Calculated properties

| crystal | case | theory | remark | result |
|---|---|---|---|---|
| perovskite-type GdScO₃ | (001) layer biaxially strained by -1%, P21/m space group | r2SCAN+rVV10 | not checked against measurements | strain energy with respect to the stress-free structure 13.1 meV per formula unit; ½(σ_11 + σ_22) in the film plane (positive when tensile) -3.2 GPa |
| amorphous In-Ga-Zn oxide (In:Ga:Zn = 3:1:1) | O atom (bonded to 3 In and 1 Zn; 2.93 Å from the defect) at an O vacancy holding one H (charge -1; as H on metal; the missing O was bonded to 2 In and 1 Ga; nearest metals Ga at 1.9 Å, In at 2.2 Å, In at 2.5 Å, In at 3.5 Å and In at 3.7 Å) | r²SCAN | such values missed their lab check; a learned potential made the glass; it may ionize in a larger cell; metals trap two of the electrons, and in HSE06 such forms are almost never as stable as charge +1 | nuclear quadrupole coupling constant C_Q of ¹⁷O 3.36 MHz; η_Q 0.74 |